{"compound": "BN", "space_group": "F-43m", "system": "vacancy of B next to interstitial H, charge -1, spin 1/2, about Cs symmetry, nucleus: B with 4 N at 1.52 to 1.58 Å, 1.52 Å from the atom with the most spin", "method": "HSE", "remark": "in a test radical the isotropic part was over 25% off the all-electron value", "isotropic component of the boron-11 hyperfine interaction [MHz]": -19.3, "dipolar hyperfine coupling T of ¹¹B (A∥ = a_iso + 2T) [MHz]": 2.64}